Task: estimate the hybrid DFT (HSE06) result for Si16O31 in P312.
Answer: calculated band gap 6.56 eV

Task: estimate the DFT (r2SCAN) result for Li2NiMn3O8 in P4332.
Answer: calculated band gap 1.81 eV

Q: What does hybrid DFT (HSE06) give for Sr3Si4Se in Pnma?
A: The calculated band gap is 1.79 eV.

Task: estimate the DFT (r2SCAN) result for Zr2NiAl3 in R-3m.
Answer: calculated band gap 0.00 eV

Q: What does DFT-LDA give for Ni16GaSi31 in I-43m?
A: The calculated band gap is 0.00 eV.

Task: estimate the hybrid DFT (HSE06) result for Na2BiSbO6 in Pnn2.
Answer: calculated band gap 2.51 eV

Q: What does DFT (PBEsol) give for Zr5Pd6Sn6Sb3 in P2221?
A: The calculated band gap is 0.00 eV.

Q: What does hybrid DFT (HSE06) give for Pb3SnTe4 in P4/mmm?
A: The calculated band gap is 0.65 eV.

Q: What does DFT (r2SCAN) give for Pd4TlAs2 in R-3m?
A: The calculated band gap is 0.00 eV.

Q: What does hybrid DFT (HSE06) give for SiS2F12 in R-3?
A: The calculated band gap is 7.19 eV.

Task: estimate the DFT (r2SCAN) result for LaCd11 in I41/amd.
Answer: calculated band gap 0.00 eV

Q: What does PBE0 give for α-B2O3 in P3121?
A: The calculated band gap is 9.18 eV.
Experiment gives B2O3 (P3121) a band gap of 9.0 eV (α, hexagonal).